[DD-PBE0 on HSE06 geometries] alpha-quartz SiO2 (P3_221), Zr–O complex (Zr_Si–O_i), charge +1, spin 1/2, about C1 symmetry, nucleus: Si with 4 O at 1.60 to 1.63 Å, 4.16 Å from the atom with the most spin: spin-up minus spin-down electron count in the atom's Voronoi cell = 0.000 electrons
[r2SCAN] tetragonal RuO2 (P4_2/mnm), rutile-type structure, in tension along [001], other stresses relaxed: volumetric strain at a tensile strain of 1% = 0.3 %, volumetric strain at a tensile strain of 2.5% = 0.8 %, volumetric strain at a tensile strain of 5% = 1.8 %, volumetric strain at a tensile strain of 7.5% = 3.0 %, volumetric strain at a tensile strain of 10% = 4.3 %, volumetric strain at a tensile strain of 12.5% = 5.6 %
[LC-ωPBE-D3(BJ)/SMD//B3LYP-D4] aqueous cleavage of the Si-Sb bond of SiF3-SbH2 (a cluster model of antimony-doped silicon) by water, 3 further explicit waters, in pure water, associative path (remark: this method missed its lab check): Gibbs free energy barrier at 25 °C (largest rise from the reactants or any preceding minimum) = 59.6 kJ mol⁻¹, log10 k (Eyring, per bond, k in s⁻¹, 25 °C, pure water) = 2.4
[B2GP-PLYP-D3(BJ)//ωB97X-D3(BJ)] gas-phase ion-pair formation e⁻ + BMe2(hfac) → BMe(hfac)⁺ + CH3⁻ + e⁻, hfac: hexafluoroacetylacetonato (remark: not checked against measurements): thermochemical threshold at 0 K = 9.25 eV
[HSE06] HfSiO4 (I41/amd), Al on Si's site next to Ti on Hf's site, in its lowest form at each charge (remark: the supercell may bias an open shell's anisotropy; not checked against measurements): minimum principal component of the elastic dipole tensor for q = 0 (positive = expansive) = -7.1 eV, P2 (q = 0), elastic dipole tensor eigenvalue with P1 ≤ P2 ≤ P3 (positive for expansion) = -1.1 eV, maximum eigenvalue of the elastic dipole tensor Pij for q = 0 (positive = expansive) = 4.3 eV
[HSE06 at r2SCAN's lattice] cubic Y2O3, Al–N complex (Al_Y–N_O), charge -1, C1 symmetry, local vibrational mode: the only one found about its light atoms (remark: its lab check passed, but had no case like this; may lie within the host's longitudinal optical band): harmonic wavenumber = 650 1/cm
[r2SCAN] amorphous mixed oxide of indium, gallium and zinc in the atomic proportions 2:1:3, O atom (bonded to 1 In, 1 Ga and 2 Zn; 3.58 Å from the defect) at an O vacancy holding one H (charge -1; as H on metal; the missing O was bonded to 2 In and 2 Zn; nearest metals Zn at 1.5 Å, In at 1.7 Å, Zn at 2.1 Å, In at 2.5 Å and In at 3.5 Å) (remark: not checked against measurements; a learned potential made the glass; it may ionize in a larger cell; metals trap two of the electrons, and in HSE06 such forms are almost never as stable as charge +1; without the cell's charged background, about 0.2 eV higher per unit of positive charge; with the core hole its sign may differ): O 1s BE shift (initial state only) vs. mean O BE of the defect-free film = 0.39 eV, initial-state O 1s core-level binding energy shift relative to the same atom in the defect-free structure = 0.05 eV
[r2SCAN] cubic GaAs (F-43m), substitutional O on the As site at the Ga core of the vacancy Frank partial, Burgers vector 1/3⟨111⟩, line along ⟨110⟩, fault plane (111), lowest core structure found, one defect per 16.0 Å of line (remark: not checked against measurements; includes the potential of a charged line, which depends on the cell): (+1/-1) transition level above the bulk valence band maximum for the defect at the dislocation core = 0.48 eV
[r2SCAN+rVV10] W(NtBu)2(NMe2)2 adsorbed on bare β-Si3N4(0001), coverage 0.67 per nm², intact (remark: partly dissociated, with a bond stretched by over 18%; the surface is metastable, as it has a lower form): surface deformation energy = 2.89 eV, molecular deformation energy on adsorption = 7.08 eV, interaction energy between the deformed adsorbate and the deformed surface = -15.71 eV, ΔEc,nl on adsorption (nonlocal dispersion term) = -1.32 eV
[ωB97M-V//ωB97X-D3(BJ)] gaseous Se(NEtMe)2, name: bis(ethylmethylamido)selenium: nitrogen 2p content of the orbital vacated by vertical electron removal = 78 %, hydrogen 1s content of the orbital vacated by vertical electron removal = 16 %, carbon 2p content of the orbital vacated by vertical electron removal = 5 %, RMS radius of the orbital vacated by vertical ionization = 2.1 Å
[r2SCAN+rVV10] OH-terminated amorphous HfO2 (6.7 OH nm⁻²), band of the antisymmetric Hf-O stretch of O bonded to three Hf (mixed with the skeletal bend at Hf bonded to two Cl and four O; Hf-O stretch of O bonded to two Hf; one mode per cell) at the reacting site after the step O-H* + O-HfCl3* → (O)2HfCl2* + HCl (earlier: HfCl4 binds at O-H and loses Cl as HCl), 1.2 nm² cell (remark: not checked against measurements; one small patch, and a learned potential made the glass; the product may have lower forms): infrared band strength per cell for out-of-plane polarisation = 0.2 km/mol
[r2SCAN] Al on Ga's site near the interface of pseudomorphic Al0.25Ga0.75N on GaN(0001), 1.6 Å into the GaN from interface 2, the N face, (000-1), of GaN against Al0.25Ga0.75N, at a site bonded to 4 N, Fermi level at the VBM of GaN, against fcc Al and α-Ga (remark: one site in one model; not checked against measurements): E_form(q = 0) = -1.92 eV